Al5 Nb1 Ni1 Ru5 [I-4m2] by GAM => density of states within about 0.4 eV of the Fermi level 0.502 states/eV per atom
perovskite potassium iron(II) fluoride, O_{F} center, x_O = 4.17% by r2SCAN+rVV10 => density of states within about 0.4 eV of the Fermi level 0.232 states/eV per atom, spin polarisation near the Fermi level -99.99 %, net spin moment of the cell 33 μB, largest spin moment on one atom 3.671 μB
Hf4Co7Ge6 [Im-3m] by HLE17 => density of states within about 0.4 eV of the Fermi level 0.604 states/eV per atom
Ca1 Cu3 O4 [Cmmm] by PBEsol (remark: doubtful: the moment doesn't fit the electron count, so bands are partly filled on this k-mesh) => density of states within about 0.4 eV of the Fermi level 0.354 states/eV per atom, spin polarisation near the Fermi level 3.15 %, largest spin moment on one atom 0.150 μB
Ge3 Ti1 V1 Zr3 [P-31m] by r2SCAN+SOC => density of states within about 0.4 eV of the Fermi level 0.538 states/eV per atom
Ba2 O6 Pd1 Y1 [Fm-3m] by HSE06 (remark: doubtful: the average over energy may be far from the value at the Fermi level itself, and can even change the other way) => density of states within about 0.4 eV of the Fermi level 0.737 states/eV per atom
Ba3 Ge2 Zn4 [C2/m], V_{Ge}⁰ center, 27 atoms per supercell by r2SCAN+SOC (remark: doubtful: the average over energy may be far from the value at the Fermi level itself, and can even change the other way) => density of states within about 0.4 eV of the Fermi level 0.606 states/eV per atom
Mg3Ir2RhIn3 [P-62m], neutral In vacancy, 27-atom cell by PBEsol => density of states within about 0.4 eV of the Fermi level 0.447 states/eV per atom
As3 S1 Sn4 [Cmmm], S_{Sn}⁰ center (next to 5 As and 1 S), 32 atoms per supercell by vdW-DF2 => density of states within about 0.4 eV of the Fermi level 0.404 states/eV per atom
TaWMo2Ru2Pt2 [Cmmm] by HISS => density of states within about 0.4 eV of the Fermi level 0.443 states/eV per atom, energy of mixing from WMoRuPt and TaMoRuPt in the Pmmm structure -1.773 meV/atom
B3 C4 Lu4 [P2/m] by OFR2 => density of states within about 0.4 eV of the Fermi level 0.214 states/eV per atom
Al4 Au1 Ga2 La1 [P4/mmm], Cd_{Ga} center, sublattice concentration 1/8 by WC => density of states within about 0.4 eV of the Fermi level 0.263 states/eV per atom
Fe2 In1 Y2 [P2/m] by HSEsol => density of states within about 0.4 eV of the Fermi level 0.506 states/eV per atom
Al1 Ga2 Rh4 Y1 [R-3m], V_{Rh}⁰ center (14-fold site), 32 atoms per supercell by r²SCAN => density of states within about 0.4 eV of the Fermi level 0.332 states/eV per atom
uranium oxytelluride (UOTe) [P4/nmm] by HSE06 (remark: doubtful) => density of states within about 0.4 eV of the Fermi level 0.058 states/eV per atom, spin polarisation near the Fermi level 36.49 %
CaPd3Au2 [P6/mmm] by PBEsol => density of states within about 0.4 eV of the Fermi level 0.571 states/eV per atom
Mg1 Pd7 Te2 [I4/mmm], Pdᵢ⁰ center, 30 atoms per supercell by r²SCAN => density of states within about 0.4 eV of the Fermi level 0.454 states/eV per atom
As2 Ca1 Cu6 [P4/mmm], V_{Cu}⁰ center (14-fold site), 36 atoms per supercell by PBEsol => density of states within about 0.4 eV of the Fermi level 0.346 states/eV per atom
Hf4 Se10 Ta1 [P-1], Ti_{Hf} center (site 1 of 2), sublattice concentration 1/8 by optB86b-vdW => density of states within about 0.4 eV of the Fermi level 0.324 states/eV per atom
V2MoMn [Fm-3m] by AM05 => density of states within about 0.4 eV of the Fermi level 0.643 states/eV per atom
Hf3Zr3VBi2 [P31m], neutral V interstitial, 27-atom cell by HSE06 (remark: doubtful: the average over energy may be far from the value at the Fermi level itself, and can even change the other way) => density of states within about 0.4 eV of the Fermi level 0.568 states/eV per atom
Cd6 S5 Se1 [P2/m], Hᵢ⁰ center, 48 atoms per supercell by PBEsol => density of states within about 0.4 eV of the Fermi level 0.058 states/eV per atom
Ni1 V3 [Pm-3n] by TPSS => density of states within about 0.4 eV of the Fermi level 1.356 states/eV per atom
Co1 Fe11 [P-6m2] by HISS => density of states within about 0.4 eV of the Fermi level 0.621 states/eV per atom
ordered Sc₁.₅In₀.₅N [P6₃/mmc], C_{N} center, sublattice concentration 1/12 by HSE06 (remark: doubtful) => density of states within about 0.4 eV of the Fermi level 0.273 states/eV per atom
Mo3 S6 Te2 Ti1 [P1] by MS1 => density of states within about 0.4 eV of the Fermi level 0.353 states/eV per atom
ordered W₀.₅Mo₀.₅Ge₀.₅Si₁.₅ [Cmcm], Ga_{Ge} center, x_Ga = 25% by WC => density of states within about 0.4 eV of the Fermi level 0.220 states/eV per atom
Pt6Al8Si [R-3] by PBEsol => density of states within about 0.4 eV of the Fermi level 0.184 states/eV per atom, shear modulus (Hill average) 83.37 GPa, Young's modulus (Hill average) 214.9 GPa, elastic constant C11 270.1 GPa, elastic constant C12 123.8 GPa, elastic constant C13 108.8 GPa
In3 Te4 [R-3m], Sb_{In} center (site 1 of 2), sublattice concentration 1/12 by HSE06 => density of states within about 0.4 eV of the Fermi level 0.242 states/eV per atom
In1 Nb4 Se4 Te4 [F-43m] by MS1 => density of states within about 0.4 eV of the Fermi level 0.622 states/eV per atom
B2 Sc2 Ta1 [C2/c] by rev-vdW-DF2 => density of states within about 0.4 eV of the Fermi level 0.775 states/eV per atom
Al2 Cr1 Mn1 Rh4 [P4/mmm], W_{Cr} center, sublattice concentration 1/4 by r²SCAN => density of states within about 0.4 eV of the Fermi level 0.374 states/eV per atom, spin polarisation near the Fermi level 69.69 %, net spin moment of the cell 28.33 μB, largest spin moment on one atom 3.957 μB